[GGA-PBEsol] Au2CoSn [Fm-3m]: formation energy = 0.2 eV per atom
[SevenNet-l3i5 (machine-learned potential)] YScAlN3 [P3m1]: shear modulus (Hill average) = 92.46 GPa, Young's modulus (Hill average) = 236.8 GPa, elastic constant C11 = 301.6 GPa, elastic constant C12 = 131.6 GPa, elastic constant C13 = 94.87 GPa, elastic constant C33 = 376.7 GPa
[GGA-PBEsol] SiO2 [P6222]: calculated band gap = 5.6 eV [measured: SiO2 (quartz, P3121): band gap = 9.0 eV (approximate)]
[LDA] B2NP [R3m], +0.8% isotropic strain within the (11-20) plane (remark: without LO-TO splitting): highest zone-center phonon frequency = 992 cm⁻¹
[PET-OMAD-S+D3(BJ) (machine-learned potential)] demicheleite-(Br) (bismuth thiobromide), +1.2% uniaxial deformation along [001]: energy relative to the unstrained cell = 0.266 meV/atom, uniaxial stress, positive in tension = 0.299 GPa
[LAK] Ni5Te8 [P-3m1]: density of states within about 0.4 eV of the Fermi level = 0.558 states/eV per atom
[GGA-PBE] Cr2OSe [P-4m2], spins ferromagnetic: calculated band gap = 0.0 eV
[GFN1-xTB (tight binding)] Ga4AlNAs4 [I-4m2]: lowest optical phonon at the zone centre (negative if imaginary) = 47.88 cm⁻¹
[LDA] Hg2BiCl [R3m] (remark: doubtful: it relaxed to a cell whose proportions differ from the given one's by over 8%): density of states within about 0.2 eV of the Fermi level = 0.339 states/eV per atom, mean Fermi velocity = 4.514 10⁵ m/s
[rVV10] LuPbAsI2 [P-6m2]: lowest optical phonon at the zone centre (negative if imaginary) = -65.32 cm⁻¹
[GGA-PBE] TlBiSeTe [R3m], -2% isotropic strain within the (0001) plane (remark: doubtful: the gap is so narrow that the bands may be crossed or inverted): calculated smallest direct gap = 0.248 eV
[LDA] SnPb4Ge5 [I-4]: density of states within about 0.2 eV of the Fermi level = 0.145 states/eV per atom
[HSE] HfWTiO6 [Imm2]: net magnetic moment = 0.2 μB per atom
[RPBE] TiWAl [P-6m2]: density of states at the Fermi level = 0.465 states/eV per atom, mean Fermi velocity = 4.833 10⁵ m/s
[LDA] Ge4P2BrCl, free-standing 2D crystal (remark: doubtful): electron affinity = 4.5 eV
[PBE+D3(BJ)] TiPtS2Se2 [P3m1], using the ZrPtS2Se2 cell parameters (remark: doubtful): density of states within about 0.2 eV of the Fermi level = 0.325 states/eV per atom